{"formula": "Mg12AuIn3", "sg": "P4/mmm", "case": "Tl substituting for In (site 1 of 2), 1 in 6", "xc": "DFT (r2SCAN)", "ΔE_sub [eV]": 0.3}
{"formula": "CaYSe2", "sg": "P4/mmm", "case": "Pb substituting for Ca, 1 in 8", "xc": "r2SCAN+SOC", "remark": "doubtful: it includes the strain energy of another functional's geometry", "ΔE_sub [eV]": 4.2}
{"formula": "double perovskite La₂MgGeO₆", "case": "point defect Si_{Ge}, sublattice concentration 1/4", "xc": "SevenNet-l3i5+D3(BJ) (machine-learned potential)", "ΔE_sub [eV]": -2.9}
{"formula": "Cu2ZnGeTe4", "sg": "I-4", "case": "Ga substituting for Cu (site 1 of 2), 1 in 10", "xc": "optB88-vdW", "remark": "doubtful: it includes the strain energy of another functional's geometry", "ΔE_sub [eV]": 0.0}
{"formula": "NaPd3Ge2", "sg": "Imma", "case": "Pt substituting for Pd (site 2 of 2), 1 in 18", "xc": "MACE-MPA-0 (machine-learned potential)", "ΔE_sub [eV]": 0.0}
{"formula": "palladium boride (Pd₂B)", "sg": "Pnnm", "case": "point defect Ga_{B}, sublattice concentration 1/8", "xc": "vdW-DF2", "ΔE_sub [eV]": 0.0}
{"formula": "In₇P₂As₄Sb", "sg": "Cm", "case": "point defect Pb_{In} (site 7 of 7), sublattice concentration 1/21", "xc": "TM", "remark": "doubtful: it includes the strain energy of another functional's geometry", "ΔE_sub [eV]": 1.2}
{"formula": "strontium aluminum oxide (Sr₃AlO)", "sg": "Pm3̄m", "case": "point defect N_{O}, sublattice concentration 1/8", "xc": "DFT (PBEsol)", "ΔE_sub [eV]": 4.0}
{"formula": "MgZn5Te6", "sg": "P3m1", "case": "Au substituting for Zn (site 2 of 5), 1 in 15", "xc": "MACE-MPA-0 (machine-learned potential)", "ΔE_sub [eV]": 1.2}
{"formula": "intermetallic Zr₂InAl", "sg": "I4/mmm", "case": "point defect Fe_{Al}, sublattice concentration 1/8", "xc": "MACE-MPA-0 (machine-learned potential)", "ΔE_sub [eV]": 1.0}
{"formula": "InGa5N2As4", "sg": "Pm", "case": "Se substituting for As (site 3 of 4), 1 in 8", "xc": "SevenNet-0 (machine-learned potential)", "ΔE_sub [eV]": -0.7}
{"formula": "YMnPt6", "sg": "P4/mmm", "case": "Zn substituting for Pt (next to 4 Mn and 8 Pt), 1 in 24", "xc": "DFT (r2SCAN)", "ΔE_sub [eV]": -0.7}
{"formula": "InBi", "sg": "P4/nmm", "case": "Ru substituting for In, 1 in 16", "xc": "DFT (r2SCAN)", "remark": "doubtful: it includes the strain energy of another functional's geometry", "ΔE_sub [eV]": 1.7}
{"formula": "titanium carbide (Ti₈C₅)", "sg": "R3̄m", "case": "point defect Pt_{Ti} (3-fold site), sublattice concentration 1/16", "xc": "PET-OMat-S (machine-learned potential)", "ΔE_sub [eV]": 0.9}
{"formula": "Zr4GaSb", "sg": "P4/mcc", "case": "Hg substituting for Ga, 1 in 4", "xc": "r2SCAN-L", "remark": "doubtful: it includes the strain energy of another functional's geometry", "ΔE_sub [eV]": 1.7}
{"formula": "alpha-V2O5", "sg": "Pmmn", "case": "Pb substituting for V, 1 in 8", "xc": "r2SCAN+rVV10", "ΔE_sub [eV]": 7.9}
{"formula": "tin silicide (SnSi₇)", "sg": "I4̄2m", "case": "point defect As_{Sn}, sublattice concentration 1/4", "xc": "SevenNet-l3i5 (machine-learned potential)", "ΔE_sub [eV]": -0.1}
{"formula": "platinum telluride (PtTe)", "sg": "R3̄m", "case": "point defect Sn_{Pt}, sublattice concentration 1/14", "xc": "PET-OMAD-S (machine-learned potential)", "remark": "doubtful: it includes the strain energy of another functional's geometry", "ΔE_sub [eV]": 0.2}
{"formula": "ZnGeO3", "sg": "Pnma", "case": "Ag substituting for Zn, 1 in 8", "xc": "DFT-LDA", "remark": "doubtful: it includes the strain energy of another functional's geometry", "ΔE_sub [eV]": 4.1}
{"formula": "Zn₃HgSeTe₃", "sg": "Amm2", "case": "point defect In_{Zn} (next to 1 Se and 3 Te), sublattice concentration 1/12", "xc": "AM05", "remark": "doubtful: it includes the strain energy of another functional's geometry", "ΔE_sub [eV]": 0.8}
{"formula": "intermetallic Pd₃Au₂Cu₃", "sg": "Pmmm", "case": "point defect Ni_{Pd} (site 2 of 3), sublattice concentration 1/12", "xc": "DFT (r2SCAN)", "ΔE_sub [eV]": 0.7}
{"formula": "yttrium aluminum carbide (YAl₃C₃)", "sg": "P6₃/mmc", "case": "point defect Sn_{Al} (3-fold site), sublattice concentration 1/18", "xc": "MS-PBEl", "remark": "doubtful: it includes the strain energy of another functional's geometry", "ΔE_sub [eV]": 2.8}
{"formula": "MgRh2PtB", "sg": "P4/mmm", "case": "P substituting for B, 1 in 8", "xc": "PET-MAD-S 1.6 (machine-learned potential)", "ΔE_sub [eV]": 0.9}
{"formula": "magnesium ruthenium iridium germanide (MgRuIrGe)", "sg": "F4̄3m", "case": "point defect Li_{Mg}, sublattice concentration 1/8", "xc": "DFT (r2SCAN)", "remark": "doubtful", "ΔE_sub [eV]": 0.3}
{"formula": "ruthenium tungsten oxide (RuWO₅)", "sg": "Amm2", "case": "point defect Se_{O} (next to 2 Ru and 1 W), sublattice concentration 1/20", "xc": "DFT (PBEsol)", "remark": "doubtful: two programs disagree under PBEsol", "ΔE_sub [eV]": 3.6}
{"formula": "YTi2Co2", "sg": "I4/mmm", "case": "Cu substituting for Co, 1 in 10", "xc": "hybrid DFT (HSE06)", "ΔE_sub [eV]": 0.0}
{"formula": "Al₄CdSb₄S", "sg": "Cm", "case": "point defect Bi_{Sb} (site 2 of 4), sublattice concentration 1/12", "xc": "PET-OMat-S (machine-learned potential)", "ΔE_sub [eV]": 0.5}
{"formula": "hafnium zirconium titanium nitride (Hf₂ZrTiN₄)", "sg": "P4mm", "case": "point defect S_{N} (next to 1 Hf, 1 Ti and 4 Zr), sublattice concentration 1/16", "xc": "DFT (PBEsol)", "ΔE_sub [eV]": 3.0}
{"formula": "cubic gallium monoarsenide", "case": "point defect W_{Ga}, sublattice concentration 1/16", "xc": "DFT (r2SCAN)", "ΔE_sub [eV]": 3.6}
{"formula": "Ta2Nb3VN6", "sg": "P-6m2", "case": "W substituting for Nb (site 2 of 2), 1 in 12", "xc": "PET-MAD-S 1.6 (machine-learned potential)", "ΔE_sub [eV]": 2.6}
{"formula": "Cd₃PbSe₂Te₂", "sg": "Cm", "case": "point defect Bi_{Te} (next to 4 Cd), sublattice concentration 1/8", "xc": "DFT-LDA", "remark": "doubtful: it includes the strain energy of another functional's geometry", "ΔE_sub [eV]": 1.4}
{"formula": "intermetallic AgZnGa", "sg": "I4mm", "case": "point defect In_{Zn}, sublattice concentration 1/9", "xc": "DFT-LDA", "remark": "doubtful: it includes the strain energy of another functional's geometry", "ΔE_sub [eV]": 0.5}